DFT results

r2SCAN gives a (110)-oriented tetragonal Fe5Pt2PdNi2 surface [P4/mmm, #123] (d_slab = 3.7 Å) a net moment of 1.86 μB per atom.
r2SCAN predicts that a (110)-oriented tetragonal Sc3TiIr4 surface [P4/mmm, #123] (d_slab = 6.6 Å) has a mean distance to the nearest neighbour of 2.676 Å, a distance between the film's outermost nuclei of 4.711 Å and a shortest distance between two atoms of 2.529 Å.
HSE06 predicts that the Sn_Pb defect in tetragonal Y2Au2Pb [P42/mnm, #136] (substituted fraction x = 1/8) (remark: doubtful: it includes the strain energy of another functional's geometry) has a substitution energy of -0.25 eV.
HSE06 predicts that a (100)-oriented tetragonal RbLi2F3 surface [I4/mmm, #139] (d_slab = 5.8 Å) has a surface energy of 0.39 J/m².
PBEsol predicts that the (11-20) surface of YCuSi [P-6m2] (4.1 Å film) has a surface energy of 1.75 J/m².
LDA gives SrHfO3 [Ima2] a volume of 14.4 Å³ per atom.
r2SCAN+D4 gives a (100)-oriented monoclinic InGa2Al3P6 surface [C2, #5] (d_slab = 5.9 Å) an electron affinity of 4.98 eV.
r2SCAN-L predicts that the neutral V_Ta defect in tetragonal TaPO5 [P4/nmm, #129] (28-atom simulation cell) has a net spin moment of the cell of 5 μB.
PBEsol predicts that a neutral C interstitial in U3As4 [I-43d] (28-atom cell) has a density of states within about 0.4 eV of the Fermi level of 2.019 states/eV per atom, a spin polarisation near the Fermi level of 72.69 %, a net spin moment of the cell of 21.77 μB and a largest spin moment on one atom of 1.700 μB.
vdW-DF-C09 gives the neutral Cu_La defect in tetragonal LaCu4AsP2 [P4/nmm, #129] (32-atom supercell, elemental reference states) (remark: doubtful: it includes the strain energy of another functional's geometry) a defect formation energy of 5.20 eV.
r2SCAN+rVV10 predicts that the Co_Cu defect in chalcopyrite CuBS2 (substituted fraction x = 1/8) has a net spin moment of the cell of 2 μB and a largest spin moment on one atom of 1.721 μB.
PBEsol gives orthorhombic ordered AlAs0.4P0.4Sb0.2 [Imm2, #44] a volume of 23.0 Å³ per atom.
r2SCAN predicts that the Cr_V defect (site 2 of 3) in monoclinic V5Pd [C2/m, #12] (substituted fraction x = 1/20) has a substitution energy of 0.59 eV.
r2SCAN+SOC gives monoclinic ordered In0.4Ga0.6P0.8As0.2 [Cm, #8] a hole mass (harmonic mean over directions) of 0.193 m_e.
LDA gives the neutral V_Ge defect in trigonal Y3AgAl3Ge2 [P31m, #157] (27-atom simulation cell) a density of states within about 0.4 eV of the Fermi level of 0.452 states/eV per atom.
MACE-MPA-0 (machine-learned potential) gives ZrNb4Mn5 [P4/mmm] an elastic constant C44 of 56.10 GPa, a Poisson's ratio (Hill average) of 0.338, a longitudinal speed of sound in a polycrystal of 6.031 km/s, a transverse speed of sound in a polycrystal of 2.984 km/s and an elastic Debye temperature of 406.2 K.
HSEsol predicts that a sheet of ordered PtS1.5Se0.5 has an ionization potential of 6.70 eV.
r2SCAN gives a (100) film of BaYb2NiO5 (thickness t ≈ 7 Å) (remark: doubtful; 4f levels left out) an ionization potential of 2.94 eV.
HSE06 predicts that the Si_N defect (6-fold site) in hexagonal YZn3N3 [P63/mmc, #194] (4.17% Si substitution) has a calculated widest gap near the Fermi level of 0.748 eV and a calculated gap between filled and empty levels of 0.000 eV.
PBEsol predicts that tetragonal Ag2CdGeS4 [I-4, #82] has a hole mass (harmonic mean over directions) of 0.491 m_e.
BEEF-vdW gives Be substituting for Mg (4-fold site) in Mg3Nb6O11 [P-3m1] (1 in 9) (remark: doubtful: it includes the strain energy of another functional's geometry) a substitution energy of 1.41 eV.
rVV10 predicts that WMo4S10 [Cm] has a volume of 18.5 Å³ per atom.
SCAN+rVV10 gives a (100)-oriented tetragonal ordered CdSe0.5Te0.5 surface [P4/nmm, #129] (d_slab = 4.2 Å) an electron affinity of 4.08 eV.
vdW-DF predicts that the Nb_Ta defect (next to 1 S and 5 Se) in monoclinic TaWSSe3 [Cm, #8] (substituted fraction x = 1/4) has a density of states within about 0.4 eV of the Fermi level of 0.382 states/eV per atom.
LDA predicts that a (100)-oriented monoclinic RbAgGaF6 surface [C2, #5] (d_slab = 11.5 Å) (remark: doubtful: it includes the strain energy of another functional's geometry) has a surface energy of 0.38 J/m².
BEEF-vdW predicts that the neutral O_i defect in rhombohedral Ti2In2N [R-3m, #166] (35-atom supercell, elemental reference states) (remark: doubtful: it includes the strain energy of another functional's geometry) has a defect formation energy of -2.32 eV.
r2SCAN gives a (11-20)-oriented trigonal La2YO3 surface [P-3m1, #164] (d_slab = 10.5 Å) a surface energy of 1.31 J/m².
PBEsol gives the Al_Sn defect in stannite Cu2CdSnSe4 [I-42m, #121] (substituted fraction x = 1/4) a substitution energy of -1.05 eV.
PBEsol predicts that a (100) film of YTe2 (about 11 Å thick, with S for the outermost Te) (remark: doubtful) has a density of states within about 0.2 eV of the Fermi level of 0.334 states/eV per atom.
r2SCAN+D3(BJ) predicts that a sheet of monoclinic ZnPSeS2 [C2/m, #12] (layer count 2) has a cleavage energy of 0.30 J/m².
rev-vdW-DF2 gives the neutral Hf_Rh defect in tetragonal Hf4RhAu [P4/mmm, #123] (24-atom simulation cell) a density of states within about 0.4 eV of the Fermi level of 0.854 states/eV per atom.
HSE06 predicts that Al substituting for Ge (4-fold site) in Sr2ScIr4Ge3 [P-4m2] (1 in 12) has a substitution energy of -0.64 eV.